First-principles data

## bare alpha-Al₂O₃ (0001), surface Al atom (bonded to 3 O, and to Cl of the adsorbate; 0.3 Å above the adsorbate-free surface's top heavy atom) beside reacted SiMeCl3 (split into CH3Cl2Si (on Al and O) and Cl (on Al)), adsorbed at an areal density of 0.73/nm²
PBEsol ΔSCF on r2SCAN+rVV10 geometries results
remark: its lab check passed, but had no case like this; its calibration, in a metal, may not carry over; other products may be lower
core-level Al 2p3/2 binding energy (from the vacuum level of the adsorbate-free surface, calibrated to one measured line): 78.72 eV